First-principles data

Q: What does optB88-vdW//rev-vdW-DF2 give for H2* → 2 H* on the (110) facet of RhAl, Al/Rh-terminated and precovered with 6.9 Cl per nm² (surface cell area 1.01 nm²) (remark: the same calculation in rev-vdW-DF2 missed its lab check on clean surfaces' barriers; any barrier to entering the layer is left out)?
A: The energy of the transition state relative to the gas-phase reactant is -0.17 eV.

Task: estimate the DFT-PBEsol result for CoAl (cobalt monoaluminide) (space group No. 221) (stretched along [211], otherwise unconstrained) (remark: the same calculation in r2SCAN missed its lab check).
Answer: ideal tensile strength (first peak of the true stress) 23.6 GPa

Q: What does PBE0-D3(BJ) on r2SCAN+rVV10 geometries give for one NH3 molecule in a-SiO2 (1 OH per 6 Si, Si36O75H6 supercell) (at one cell's bottleneck, in a ring of 11 Si and 11 O atoms, centred 2.21 Å from the nearest atom of the undisturbed glass, closest contact H to O 2.02 Å) (remark: not checked against measurements; the glass is a bond-switching model; a lower path may be missing)?
A: The barrier to permeation (highest point of the easiest path through the glass, relative to the free gas) is 0.40 eV and the barrier to diffusion (highest point of the easiest path through the glass, relative to the lowest site) is 1.27 eV.

Task: estimate the DFT-r2SCAN result for an O atom (bonded to 3 Ga; 3.50 Å from the defect) at an O vacancy (charge +2; the missing O was bonded to 2 In and 2 Ga; nearest metals Ga at 1.7 Å, Ga at 2.2 Å, In at 2.5 Å, In at 2.9 Å and Ga at 3.1 Å) in indium gallium oxide (amorphous, 1 In per 5 Ga) (remark: not checked against measurements; a learned potential made the glass; includes a lasting rearrangement of the glass; without the cell's charged background, about 0.2 eV higher per unit of positive charge; with the core hole its sign may differ).
Answer: initial-state O 1s binding-energy shift (relative to its element's mean in the defect-free film) 0.72 eV and initial-state O 1s binding-energy shift (relative to the same atom without the defect) 0.54 eV